Computed values

Task: estimate the PET-MAD-S 1.6 (machine-learned potential) result for HfWO5 [Pm].
Answer: frequency of the lowest Γ-point optical mode (negative values denote imaginary frequencies) -134.4 cm^-1

Task: estimate the EAM (force field) result for Co2PdPt [P21/m].
Answer: frequency of the lowest Γ-point optical mode (negative values denote imaginary frequencies) 86.11 cm^-1

Q: What does PET-MAD-S 1.6 (machine-learned potential) give for SrCd2As2 [P-3m1] (+3% uniaxial strain along [1-100], other dimensions held)?
A: The frequency of the lowest Γ-point optical mode (negative values denote imaginary frequencies) is 58.64 cm^-1.

Task: estimate the r2SCAN meta-GGA result for ordered MgS0.75Te0.25 [P3m1].
Answer: frequency of the lowest Γ-point optical mode (negative values denote imaginary frequencies) 42.17 cm^-1

Q: What does vdW-DF2 give for LiInO2 [P4/mmm]?
A: The frequency of the lowest Γ-point optical mode (negative values denote imaginary frequencies) is -422.6 cm^-1.

Q: What does GGA-PBEsol give for SrLa3As3S [P-6m2]?
A: The frequency of the lowest Γ-point optical mode (negative values denote imaginary frequencies) is 25.06 cm^-1.

Task: estimate the GGA-PBEsol result for trigonal LiNbO3 (-1% biaxial strain in the (10-10) plane).
Answer: frequency of the lowest Γ-point optical mode (negative values denote imaginary frequencies) 149.0 cm^-1, average ε_∞ 5.527 and long-wavelength refractive index n_∞ averaged over polarisation directions 2.351
In experiments on unstrained LiNbO3 (R3c), the electronic permittivity is 4.5 (single crystal, at 1060 nm, square of refractive index at 1.06 um) and the refractive index is 2.286 (single crystal, n0).

Q: What does GGA-PBE give for AlIn2N3 [P-3m1]?
A: The frequency of the lowest Γ-point optical mode (negative values denote imaginary frequencies) is 107.7 cm^-1.

Task: estimate the bond-order (force field) result for zinc-blende GaAs [F-43m] (+2% biaxial strain in the (001) plane).
Answer: frequency of the lowest Γ-point optical mode (negative values denote imaginary frequencies) 296.8 cm^-1

Q: What does CHGNet 0.3.0 (machine-learned potential) give for WGe2 [I4/mmm] (+1% biaxial strain in the (100) plane)?
A: The frequency of the lowest Γ-point optical mode (negative values denote imaginary frequencies) is -55.72 cm^-1.

Task: estimate the GGA-PBE result for NaCaLaCl6 [P312].
Answer: frequency of the lowest Γ-point optical mode (negative values denote imaginary frequencies) 40.12 cm^-1

Q: What does PET-MAD-S 1.6 (machine-learned potential) give for YAlN2 [R-3m]?
A: The frequency of the lowest Γ-point optical mode (negative values denote imaginary frequencies) is 176.4 cm^-1.